compound & case & functional & shortest bond from adsorbate O to surface Rh [Å] & O-H bond length within the adsorbate [Å] \\
\hline
OH on CH2CHCH2-precovered Rh(111) (3.0 CH2CHCH2/nm²) & simulation cell of 1.01 nm² in the surface plane & rev-vdW-DF2 & 2.12 & 0.98 \\